Calculated properties

transition-state theory on r²SCAN+rVV10 gives the reaction Si-H* + MoCl5 → Si-MoCl4* + HCl on β-Si3N4(0001) (surface groups per nm²: 6.0 Si-H, 6.0 NH) (1.50 nm² cell, gas at 10 Pa) (remark: this method missed its lab check on sticking probabilities; an approximate top, which may be no true saddle; includes a rearrangement of the surface; the adsorbed molecule has a nearly broken bond) a log10 of the net rate per site in s⁻¹, ignoring competing reactions (150 °C) of -7.3, a log10 of the net rate per site in s⁻¹, ignoring competing reactions (250 °C) of -6.0, a log10 of the net rate per site in s⁻¹, ignoring competing reactions (350 °C) of -5.1 and a log10 of the net rate per site in s⁻¹, ignoring competing reactions (450 °C) of -4.4. transition-state theory on rev-vdW-DF2//r²SCAN+rVV10 gives the reaction F* + Hf(NEtMe)4 → NEtMe* + HfF(NEtMe)3 (Hf(NEtMe)4 = tetrakis(ethylmethylamido)hafnium) on TiN(111) fully covered by F atoms sitting where the next N layer would be (0.93 nm² cell, gas at 10 Pa) (remark: this method missed its lab check on sticking probabilities; a higher saddle may lie on the way; a structure isn't fully relaxed; crowded by its periodic images) a log10 of the net rate per site in s⁻¹, ignoring competing reactions (150 °C) of -22.7, a log10 of the net rate per site in s⁻¹, ignoring competing reactions (250 °C) of -19.5, a log10 of the net rate per site in s⁻¹, ignoring competing reactions (350 °C) of -17.3 and a log10 of the net rate per site in s⁻¹, ignoring competing reactions (450 °C) of -15.6. transition-state theory on ωB97M-V//r²SCAN+rVV10 gives the reaction O-H* + HfCpCl3 → O-HfCl3* + CpH (HfCpCl3 = trichloro(cyclopentadienyl)hafnium) at a full inhibitor layer of butanethiol (bound by BuSH + OH* → C4H9S* + H2O; 3.3 per nm²), less one molecule per cell, on amorphous HfO2 with 6.7 OH per nm² (1.19 nm² cell, gas at 10 Pa) (remark: not checked against measurements; one patch of a glass that a learned potential made; with estimated vibrations) a log10 of the net rate per site in s⁻¹, ignoring competing reactions (150 °C) of -8.3, a log10 of the net rate per site in s⁻¹, ignoring competing reactions (250 °C) of -4.3 and a log10 of the net rate per site in s⁻¹, ignoring competing reactions (350 °C) of -2.5. transition-state theory on HSE06-D3(BJ)//r²SCAN+rVV10 predicts that the reaction O-[C5H10F3Si]* + HfCl4 → O-HfCl3* + [C5H10F3Si]Cl at a full inhibitor layer of (dimethylamino)dimethyl(3,3,3-trifluoropropyl)silane (bound by SiMe2(C2H4CF3)(NMe2) + H* → SiC5H10F3* + C2H7N; 2.1 per nm²) on amorphous SiO2 with 4.1 OH per nm² (1.45 nm² cell, gas at 10 Pa) (remark: not checked against measurements; one patch of a glass that a learned potential made; the slab has a lower form; with estimated vibrations) has a log10 of the net rate per site in s⁻¹, ignoring competing reactions (150 °C) of -17.4, a log10 of the net rate per site in s⁻¹, ignoring competing reactions (250 °C) of -14.1 and a log10 of the net rate per site in s⁻¹, ignoring competing reactions (350 °C) of -11.9. transition-state theory on rev-vdW-DF2//r²SCAN+rVV10 gives the reaction Hf(NMe2)4 → Hf(NMe2)3* + NMe2* (Hf(NMe2)4 = tetrakis(dimethylamido)hafnium) at a full inhibitor layer of phenylphosphonic acid (bound by PhPO3H2 → PC6H6O3* + ½ H2; 2.0 per nm²) on bare W(110) surface (1.48 nm² cell, gas at 10 Pa) (remark: not checked against measurements; from a constrained structure, not a true saddle; other bonds change too; with estimated vibrations) a log10 of the net rate per site in s⁻¹, ignoring competing reactions (150 °C) of -25.6, a log10 of the net rate per site in s⁻¹, ignoring competing reactions (250 °C) of -22.1 and a log10 of the net rate per site in s⁻¹, ignoring competing reactions (350 °C) of -19.6. transition-state theory on rev-vdW-DF2//r²SCAN+rVV10 predicts that the reaction Ru(dmpd)* + H2 → RuH(dmpd)* + H* (with that H on an atom that held the fragment) on amorphous WO3 with 4.1 OH per nm² (a model of tungsten's native oxide), carrying the product of O-H* + Ru(dmpd)2 → O-Ru(dmpd)* + Hdmpd (1.46 nm² cell, gas at 10 Pa) (remark: not checked against measurements; an unconfirmed saddle; one patch of a glass that a learned potential made; the path was followed in a higher electronic state; the precursor's own reaction is doubtful; the product can fall back, so it assumes a further step that takes 1 s; with estimated vibrations) has a log10 of the net rate per site in s⁻¹, ignoring competing reactions (150 °C) of -18.8, a log10 of the net rate per site in s⁻¹, ignoring competing reactions (250 °C) of -17.3, a log10 of the net rate per site in s⁻¹, ignoring competing reactions (350 °C) of -16.2 and a log10 of the net rate per site in s⁻¹, ignoring competing reactions (450 °C) of -15.4. transition-state theory on rev-vdW-DF2//r²SCAN+rVV10 predicts that the reaction MoO2(acac)2 → C10H13MoO6* + H* (by C-H scission; MoO2(acac)2 = bis(acetylacetonato)dioxomolybdenum) on bare Ru(0001) surface (1.57 nm² cell, gas at 10 Pa) (remark: this method missed its lab check on sticking probabilities; a bond of the adsorbed molecule is much longer than in the gas; a structure isn't fully relaxed) has a log10 of the net rate per site in s⁻¹, ignoring competing reactions (150 °C) of 4.2, a log10 of the net rate per site in s⁻¹, ignoring competing reactions (250 °C) of 4.1, a log10 of the net rate per site in s⁻¹, ignoring competing reactions (350 °C) of 4.1 and a log10 of the net rate per site in s⁻¹, ignoring competing reactions (450 °C) of 4.0. transition-state theory on optB88-vdW//r²SCAN+rVV10 predicts that the reaction Si-H* + Mo(NtBu)2(NMe2)2 → Si-NMe2* + MoH(NtBu)2(NMe2) (Mo(NtBu)2(NMe2)2 = bis(tert-butylimido)bis(dimethylamido)molybdenum) on H-capped silicon (100)-(2×1) surface, one H on each atom of the dimers (2.36 nm² cell, gas at 10 Pa) (remark: r2SCAN+rVV10 missed its lab check on sticking probabilities; a lower path may exist; with estimated vibrations) has a log10 of the net rate per site in s⁻¹, ignoring competing reactions (150 °C) of -3.4, a log10 of the net rate per site in s⁻¹, ignoring competing reactions (250 °C) of -3.2, a log10 of the net rate per site in s⁻¹, ignoring competing reactions (350 °C) of -3.1 and a log10 of the net rate per site in s⁻¹, ignoring competing reactions (450 °C) of -2.9. transition-state theory on optB88-vdW//r²SCAN+rVV10 predicts that the reaction C4H7O* + H2 → C4H8O + H* at a full inhibitor layer of butanoic acid (bound by nPrCOOH → C4H7O* + O* + ½ H2; 3.9 per nm²) on bare Mo(110) (1.54 nm² cell, gas at 10 Pa) (remark: r2SCAN+rVV10 missed its lab check on layers' densities and losses; the loss may only thin the layer; the top comes before the co-reactant splits; with estimated vibrations) has a log10 of the net rate per site in s⁻¹, ignoring competing reactions (150 °C) of -8.6, a log10 of the net rate per site in s⁻¹, ignoring competing reactions (250 °C) of -5.4, a log10 of the net rate per site in s⁻¹, ignoring competing reactions (350 °C) of -3.3 and a log10 of the net rate per site in s⁻¹, ignoring competing reactions (450 °C) of -1.7. transition-state theory on HSE06-D3(BJ)//r²SCAN+rVV10 predicts that the reaction O-[C4H12NSi]* + Ru(EtCp)2 → O-Ru(EtCp)* + [C4H12NSi]EtCp (Ru(EtCp)2 = bis(ethylcyclopentadienyl)ruthenium) at a full inhibitor layer of bis(dimethylamino)dimethylsilane (bound by SiMe2(NMe2)2 + H* → SiC4H12N* + C2H7N; 2.0 per nm²) on amorphous MoO3, OH coverage 4.1 nm⁻² (native MoOx model) (1.46 nm² cell, gas at 10 Pa) (remark: not checked against measurements; a structure isn't fully relaxed; from a constrained structure, not a true saddle; one patch of a glass that a learned potential made; with estimated vibrations) has a log10 of the net rate per site in s⁻¹, ignoring competing reactions (150 °C) of -33.8, a log10 of the net rate per site in s⁻¹, ignoring competing reactions (250 °C) of -27.1 and a log10 of the net rate per site in s⁻¹, ignoring competing reactions (350 °C) of -22.7. transition-state theory on optB88-vdW//r²SCAN+rVV10 predicts that the reaction Ru(tmm)(CO)3 → Ru(CO)3* + tmm* (Ru(tmm)(CO)3 = tricarbonyl(trimethylenemethane)ruthenium) at a full inhibitor layer of (dimethylamino)trimethylsilane (bound by SiMe3(NMe2) → SiC5H14N* + ½ H2; 1.9 per nm²), less one molecule per cell, on bare Cu(110) surface (1.08 nm² cell, gas at 10 Pa) (remark: not checked against measurements; from a constrained structure, not a true saddle; the product can fall back, so it assumes a further step that takes 1 s; with estimated vibrations) has a log10 of the net rate per site in s⁻¹, ignoring competing reactions (150 °C) of 3.1, a log10 of the net rate per site in s⁻¹, ignoring competing reactions (250 °C) of 3.0 and a log10 of the net rate per site in s⁻¹, ignoring competing reactions (350 °C) of 1.0. transition-state theory on optB88-vdW//r²SCAN+rVV10 predicts that the reaction [C6H6N]* + MoCl5 → Cl* + [C6H6N]MoCl4 at a full inhibitor layer of aniline (bound by aniline + OH* → C6H6N* + H2O; 3.3 per nm²), less one molecule per cell, on hydroxylated hexagonal La2O3(0001) (10.0 OH/nm²) (1.20 nm² cell, gas at 10 Pa) (remark: not checked against measurements; in the adsorbed product the ligand only bridges to the surface; the adsorbed precursor is ionized, so this holds only at about one per cell; the slab has a lower form; the surface has many forms, and lower ones may exist; with estimated vibrations) has a log10 of the net rate per site in s⁻¹, ignoring competing reactions (250 °C) of 4.1, a log10 of the net rate per site in s⁻¹, ignoring competing reactions (400 °C) of 4.1 and a log10 of the net rate per site in s⁻¹, ignoring competing reactions (550 °C) of 4.0. transition-state theory on rev-vdW-DF2//r²SCAN+rVV10 predicts that the reaction Ru(PhEt)* + H2 → Ru(H2)* + PhEt (with the co-reactant's H-H bond parted) on AlN(0001), with NH2 on three in four of the top Al atoms and NH3 on the rest, carrying the product of Ru(PhEt)(Et-chd) → Ru(PhEt)* + Et-chd (1.00 nm² cell, gas at 10 Pa) (remark: not checked against measurements; a higher saddle may lie on the way; a lower path may exist; includes a rearrangement of the surface; the polar slab has an unscreened field; the precursor's own reaction is doubtful) has a log10 of the net rate per site in s⁻¹, ignoring competing reactions (150 °C) of -6.3, a log10 of the net rate per site in s⁻¹, ignoring competing reactions (250 °C) of -4.3, a log10 of the net rate per site in s⁻¹, ignoring competing reactions (350 °C) of -2.9 and a log10 of the net rate per site in s⁻¹, ignoring competing reactions (450 °C) of -1.9. transition-state theory on rev-vdW-DF2//r²SCAN+rVV10 predicts that the reaction O-H* + Ru(dmbd)(CO)3 → O-Ru(CO)3(dmbd·H)* (Ru(dmbd)(CO)3 = tricarbonyl(2,3-dimethylbutadiene)ruthenium) on (0001)-oriented wurtzite ZnO with a hydroxyl-terminated surface carrying 5.6 bridged OH groups/nm² (1.08 nm² cell, gas at 10 Pa) (remark: this method missed its lab check on sticking probabilities; a lower path may exist; a lower, reacted state exists; the polar slab has an unscreened field; the product can fall back, so it assumes a further step that takes 1 s; with estimated vibrations) has a log10 of the net rate per site in s⁻¹, ignoring competing reactions (150 °C) of -15.1, a log10 of the net rate per site in s⁻¹, ignoring competing reactions (250 °C) of -12.7, a log10 of the net rate per site in s⁻¹, ignoring competing reactions (350 °C) of -12.2 and a log10 of the net rate per site in s⁻¹, ignoring competing reactions (450 °C) of -12.8. transition-state theory on optB88-vdW//r²SCAN+rVV10 gives the reaction O-H* + Mo(C6H6)2 → O-Mo(C6H6)(C6H6·H)* on amorphous TiO2 with 4.1 OH/nm² (1.46 nm² cell, gas at 10 Pa) (remark: r2SCAN+rVV10 missed its lab check on sticking probabilities; a lower path may exist; a structure isn't fully relaxed; an electron probably moves on adsorption; one patch of a glass that a learned potential made; the adsorbed molecule is an ion; the path was followed in a higher electronic state; the product can fall back, so it assumes a further step that takes 1 s; with estimated vibrations) a log10 of the net rate per site in s⁻¹, ignoring competing reactions (150 °C) of -5.5, a log10 of the net rate per site in s⁻¹, ignoring competing reactions (250 °C) of -2.3, a log10 of the net rate per site in s⁻¹, ignoring competing reactions (350 °C) of -2.8 and a log10 of the net rate per site in s⁻¹, ignoring competing reactions (450 °C) of -4.1. transition-state theory on optB88-vdW//r²SCAN+rVV10 gives the reaction O-[C3H9Si]* + Hf(NMe2)4 → O-Hf(NMe2)3* + [C3H9Si]NMe2 (Hf(NMe2)4 = tetrakis(dimethylamido)hafnium) at a full inhibitor layer of (dimethylamino)trimethylsilane (bound by SiMe3(NMe2) + H* → SiC3H9* + C2H7N; 2.3 per nm²) on hydroxylated rutile SnO2(110) (4.7 terminal and 4.7 bridging OH per nm²) (1.29 nm² cell, gas at 10 Pa) (remark: not checked against measurements; a higher saddle may lie on the way; an electron may have moved between the precursor and the surface; an unconfirmed saddle; may be too low, as electrons probably enter the slab's coarsely sampled conduction band; other bonds change too; sensitive to the slab's thickness; the true top may be higher; with estimated vibrations) a log10 of the net rate per site in s⁻¹, ignoring competing reactions (150 °C) of -16.0, a log10 of the net rate per site in s⁻¹, ignoring competing reactions (250 °C) of -14.0 and a log10 of the net rate per site in s⁻¹, ignoring competing reactions (350 °C) of -12.6.